Q: What does HSE06 hybrid DFT give for rhombohedral SnMnAgTlI6 (R3, No. 146)?
A: The largest on-site spin moment is 4.554 Bohr magnetons.

Q: What does optB86b-vdW give for α-MnSO4 (-1.2% biaxial strain in the (001) plane)?
A: The largest on-site spin moment is 4.532 Bohr magnetons.
Experimentally, unstrained MnSO4 (orthorhombic, Cmcm) has an ordered moment of 4.8 μB (for Mn, 4.2 K).